Within r²SCAN+rVV10, a regular Al-O bond near the interface of Al2O3 on As-terminated In0.5Ga0.5As(001) (1.0 Å into the amorphous Al2O3 from interface 1, the upper As-terminated (001) face of In0.5Ga0.5As against Al2O3, total charge 0, reaction: Al-O + H2O → Al-OH + H-O) (remark: one path at one site in one model; the bonds that change differ from those named; the reactants have a lower arrangement; not checked against measurements) is found to have an energy of the initial state with respect to the neutral site plus free H₂O of 0.11 eV.
amorphous InGaZnO4 of low density (4.75 g/cm³) was studied in TASK (remark: a learned potential made the glass; not checked against measurements), where its mean me* equals 0.372 m0.
Within ωB97M-V//ωB97X-D3(BJ), gaseous NiMe2⁻ (anion of: dimethylnickel) is found to have a spin multiplicity of the ground state of 2.
Within LAK on r²SCAN geometries, an In atom (bonded to 5 O; to 4 O without the defect; 2.61 Å from the defect) at interstitial H (charge -1; as a hydroxyl; nearest metals Zn at 2.3 Å, Zn at 2.3 Å, Zn at 2.5 Å, In at 2.6 Å and Ga at 2.7 Å) in amorphous In-Ga-Zn oxide (In:Ga:Zn = 5:1:6) (remark: such values missed their lab check, which had only other elements; a learned potential made the glass; it may ionize in a larger cell; metals trap two of the electrons, and in HSE06 such forms are almost never as stable as charge +1; includes a lasting rearrangement of the glass; the sign means little, as η is near 1) is found to have an indium-115 quadrupolar coupling C_Q of 163 MHz.
a short-circuited metal-ferroelectric-metal capacitor of P4mm PbTiO₃(001) with RuO₂-terminated SrRuO₃(001) as the metal (17 cation planes thick, ending in PbO, cubic perovskite SrRuO3 strained to fit the film, abrupt single-domain model, planes counted from the interface that the polarization points away from) was studied in r²SCAN+rVV10 (remark: not checked against measurements), where its layer-resolved density of states at EF for cation layer 1 equals 0.053 per eV per cation, its layer-resolved density of states at EF for cation layer 2 equals 0.016 per eV per cation, its layer-resolved density of states at EF for cation layer 3 equals 0.0017 per eV per cation, its layer-resolved density of states at EF for cation layer 4 equals 0.00048 per eV per cation, its layer-resolved density of states at EF for cation layer 5 equals 3.6e-05 per eV per cation and its layer-resolved density of states at EF for cation layer 6 equals 1.7e-05 per eV per cation.
A Cl atom (bonded to Ti of the surface; one of 2 alike) of reacted Cl2 (split into 2 × Cl (on Ti)) on bare TiN(100) (coverage 0.86 per nm²) was studied in RPBE ΔSCF on r²SCAN+rVV10 geometries (remark: not checked against measurements; other products may be lower), where its ΔEB(Cl 2p3/2) vs. Cl bonded to Cl in Cl₂(g), Φ of the adsorbate-free surface added equals -7.22 eV.
the gas-phase reaction Si3H8 → SiH3SiHSiH3 + H was studied in a collision-limit estimate on r²SCAN-D4//PBE0-D3(BJ) with Lindemann falloff (remark: not checked against measurements), where its log10 of an upper bound on the rate constant in s⁻¹ at 300 °C, in 100 Pa of N₂ equals -14.2.
Within r²SCAN ΔSCF on r²SCAN+rVV10 geometries, a surface Co atom (bonded to 7 Si, and to Al of the adsorbate; 0.6 Å below the adsorbate-free surface's top heavy atom; one of 3 alike) beside reacted AlMe3 (split into CH3Al (on Co and Si) and 2 × CH3 (on Si)) on bare CoSi2(111), ending in a Si-Co-Si trilayer (coverage 0.91 per nm²) (remark: its lab check passed, but had no case like this; its calibration, in a metal, may not carry over; other products may be lower) is found to have a Co 2p3/2 BE (vs. EF, one-point calibration to experiment) of 778.22 eV.